Formula, System, Theory, "Nitrogen-zirconium distance in the transition-state geometry, for the bond that forms [Å]", "Silicon-fluorine distance in the transition-state geometry, for the bond that forms [Å]", "Silicon-nitrogen distance in the transition-state geometry, for the bond that breaks [Å]", "Fluorine-zirconium distance in the transition-state geometry, for the bond that breaks [Å]", Lower bound on the magnitude of the transition-state imaginary frequency [cm⁻¹]
β-ZrF4(100) with one added ZrF4 unit, "ligand transfer F* + Si(CH3)3(NMe2) → NMe2* + SiF(CH3)3, which hands NMe2 to the added Zr atom (originally bonded to 6 F), 1.54 nm² cell", r2SCAN+rVV10, 2.10, 1.81, 2.51, 2.11, 172